With r2SCAN, we obtain for trigonal Pu2AsO2 (P-3m1, no. 164) a D(E_F) with spin-orbit interaction of 1.17 per eV per atom.
With r2SCAN, we obtain for cubic Ta3Zn3N (Fd-3m, no. 227) a D(E_F) with spin-orbit interaction of 0.49 per eV per atom and a binding energy per atom relative to free atoms (SOC included) of 5.09 eV/atom.
With r2SCAN, we obtain for monoclinic NbW2Mo8 (C2/m, no. 12) a D(E_F) with spin-orbit interaction of 0.45 per eV per atom.
Calculations on tetragonal Sr2Pt4AgGe3 (P-4m2, no. 115) with r2SCAN yield a D(E_F) with spin-orbit interaction of 0.47 per eV per atom.